{"formula": "rock-salt potassium fluoride", "xc": "HSE06+D3", "highest phonon at Γ with LO-TO splitting [cm⁻¹]": 335, "LO phonon at Γ [cm⁻¹]": 335, "expt.": "zone-centre LO phonon = 330 cm⁻¹"}